Ta3TiVC5 (R3m, #160), neutral C vacancy defect (site 4 of 5), simulation box of 40 atoms by mBEEF (remark: doubtful: the cells may differ in a second way, such as a distortion that only some of them made, so their differences needn't come from the stated change) → mean density of states in a window of roughly ±0.4 eV centred on EF 0.354 states/eV per atom
CrCoAl5 (P4/mmm, #123) by DFT (r2SCAN) → mean density of states in a window of roughly ±0.4 eV centred on EF 0.373 states/eV per atom, degree of spin polarisation around EF 3.75 %, maximum local spin moment 2.916 Bohr magnetons
Ti3Co (Cmcm, #63) by DFT (LDA) → mean density of states in a window of roughly ±0.4 eV centred on EF 1.316 states/eV per atom
Sr3Si5 (P31m), neutral He interstitial, 24-atom cell by r2SCAN+SOC → mean density of states in a window of roughly ±0.4 eV centred on EF 0.267 states/eV per atom
PdAu2Zn2 (R-3m), neutral Au-on-Zn antisite, 35-atom cell by hybrid DFT (HSE06) → mean density of states in a window of roughly ±0.4 eV centred on EF 0.195 states/eV per atom
AgSnSiSe4 (C2, #5) by hybrid DFT (HSE06) → mean density of states in a window of roughly ±0.4 eV centred on EF 0.353 states/eV per atom
ordered PtSe1.2Te0.8 (P3m1, #156), P at the Se position (site 4 of 6), 1 of 18 replaced by rev-vdW-DF2 → mean density of states in a window of roughly ±0.4 eV centred on EF 0.289 states/eV per atom
CoNi3Ge2Si2 (Amm2, #38) by DFT (PBEsol) → mean density of states in a window of roughly ±0.4 eV centred on EF 0.270 states/eV per atom